SOCl₂ adsorbed on hydroxylated m-HfO₂(-111), 2.3 terminal + 2.3 bridging OH nm⁻², non-dissociative adsorption, θ = 0.76 nm⁻² by r2SCAN+rVV10 (remark: partly dissociated, with a bond stretched by over 18%; at best metastable, as a reacted form is lower in r2SCAN+rVV10) -> length of the shortest adsorbate-to-surface Cl-Hf bond 2.53 Å, length of the shortest adsorbate-to-surface S-O bond 1.61 Å, closest H···O hydrogen-bonding contact, surface O-H as donor 1.72 Å, largest S-Cl bond length change upon adsorption 0.460 Å, largest S-O bond length change upon adsorption 0.009 Å